First-principles data

neodymium tribromide (NdBr3) (Cmcm) | r2SCAN and r2SCAN+rVV10 | static dielectric constant: 8.2
MnSrBaS3 (Pnma), for T = 600 K | r2SCAN+rVV10 | cubic forces at classical thermal displacements percent of harmonic: 27 | four phonon percent of heat carrying phonons scattering: 9 | tunnelling percent of conductivity: 15
tantalum monoarsenide (TaAs) (I4_1md), electrons | r2SCAN + SOC (remark: The undoped crystal's own electrons and holes change the coefficient by 10 μV/K or more up to 10²⁰ per cm³ at 300 K, up to 10²⁰ at 600 K and up to 10²¹ at 900 K, and the second set's often at heavier doping and lower temperature too. Those values, of which some even have their sign reversed, hang on the overlap, and on giving electrons and holes the same relaxation time. r2SCAN can close a real gap. HSE06 gives these bands no gap) | Seebeck coefficient at 300 K (doping 1e+18 per cm³): 3 μV/K | Seebeck coefficient at 300 K (doping 1e+19 per cm³): -11 μV/K | Seebeck coefficient at 300 K (doping 1e+20 per cm³): -108 μV/K | Seebeck coefficient at 300 K (doping 1e+21 per cm³): -66 μV/K
InPbBr3 (P2_1/m) | r2SCAN+rVV10 | vibrational free energy (50 K): 10 meV/atom | vibrational free energy (100 K): -2 meV/atom | vibrational free energy (200 K): -43 meV/atom | vibrational free energy (298 K): -95 meV/atom | vibrational free energy (600 K): -300 meV/atom | vibrational free energy (1000 K): -632 meV/atom
Sn2LaCa (Amm2) | PBEsol + SOC | resistivity rise at 300 K: 0.35 % per K | resistivity at 77 K: 14 μΩ cm | resistivity of 8nm wire along best of three axes at 300 K: 46 μΩ cm | current weighted mean free path at 300 K: 4.1 nm | Drude lifetime at 300 K: 11 fs | electronic thermal conductivity by Wiedemann Franz at 300 K: 10 W/(m K)
scheelite-type AgTcO4 (I41/a) | DFT-r2SCAN | rms displacement along one axis at 0 K (Ag): 0.048 Å | rms displacement along one axis at 0 K (Tc): 0.040 Å | rms displacement along one axis at 0 K (O): 0.068 Å
lutetium sesquioxide (Lu2O3) (R-3c), electrons | HSE06 + SOC | highest power factor over relaxation time (300 K): 2.6 ×10¹⁰ W/(m K² s) | highest power factor over relaxation time (600 K): 7.1 ×10¹⁰ W/(m K² s) | highest power factor over relaxation time (900 K): 13 ×10¹⁰ W/(m K² s)
barium gadolinium niobate double perovskite (I4/m) | r2SCAN and HSE06 | strongest infrared line: 484 cm-1 | strongest infrared line's intensity: 3220 km/mol | total infrared intensity: 13397 km/mol | highest polar longitudinal frequency: 699 cm-1